First-principles data

compound & space group & theory & result \\
\hline
Bi3SbSe3 & P2_1/m, no. 11 & r²SCAN+rVV10 & n-type DOS effective mass 1.2 m_0; NC (300 K) 3.3e+19 cm^-3; energy separation between the two lowest conduction bands 0.00 eV; mh 0.21 m_0; valence band DOS mass 0.30 m_0; effective density of states in the valence band at 300 K 4e+18 cm^-3 \\
intermetallic PdAg2 & C2/m, no. 12 & DFT (r2SCAN) & DOS at the Fermi level 0.29 per eV per atom \\
Rb2Pd3S4 (rubidium palladium sulfide) & Fmmm, no. 69 & DFT (r2SCAN) & modulus of elasticity in shear 10.7 GPa; elastic modulus (E) 28.2 GPa; ν 0.32; volumetric mass density 4.56 g/cm³; bulk modulus (K) 23.0 GPa; universal elastic anisotropy index 0.91 \\
Cu4GeP10 & R3m, no. 160 & DFT (r2SCAN) & bulk modulus B 57 GPa \\
intermetallic YbCo2 & Fd-3m, no. 227 & DFT (r2SCAN) & Yb atomic magnetic moment μ(Yb) 0.10 μB; Co atomic magnetic moment μ(Co) 1.72 μB \\
CaGa4O7 (calcium gallium oxide) & C2/c, no. 15 & DFT (r2SCAN) & average QTAIM atomic volume of Ca 12.7 Å3; average QTAIM atomic volume of Ga 8.8 Å3; average QTAIM atomic volume of O 16.3 Å3 \\
HgAsP & P3m1, no. 156 & r²SCAN+rVV10 & dE_g/dP -404 meV/GPa; calculated band gap volume deformation potential 10.1 eV; calculated direct band gap deformation potential ∂Eg,dir/∂ln V 2.12 eV; bulk modulus (K) 24.9 GPa \\
FrOsF6 (francium osmium fluoride) & R-3, no. 148 & DFT (r2SCAN) & zz component of the Fr electric-field-gradient tensor in its principal axis system 7.75 ×10²¹ V/m²; Fr quadrupolar asymmetry parameter ηQ 0.00; zz component of the F electric-field-gradient tensor in its principal axis system 13.7 ×10²¹ V/m²; F quadrupolar asymmetry parameter ηQ 0.06 \\
La4Sb3O4 & Amm2, no. 38 & DFT (r2SCAN) & modulus of elasticity in shear 34.6 GPa; elastic modulus (E) 89.3 GPa; ν 0.29; volumetric mass density 6.30 g/cm³; bulk modulus (K) 70.6 GPa; universal elastic anisotropy index 0.59 \\
Fr2Pb3O6 (francium lead oxide) & C2/m, no. 12 & r²SCAN shifted to the HSE06 gap & zero-frequency electronic refractive index 2.21; electronic contribution to the dielectric constant 4.89; 589 nm refractive index 3.06; static electronic birefringence 0.240; birefringence at a wavelength of 589 nm 1.223; threshold energy for direct absorption of 1 per micrometer 2.12 eV \\
Ba4FeRuO8 (barium iron ruthenium oxide) & Cmmm, no. 65 & r²SCAN+U & maximum local spin magnetic moment μ_spin within a sphere 3.93 μB \\
FrAuBr3 (francium gold bromide) & I4/mmm, no. 139 & r²SCAN+rVV10 & n-type DOS effective mass 1.5 m_0; NC (300 K) 4.6e+19 cm^-3; energy separation between the two lowest conduction bands 2.52 eV; mh 0.19 m_0; valence band DOS mass 0.79 m_0; effective density of states in the valence band at 300 K 1.8e+19 cm^-3 \\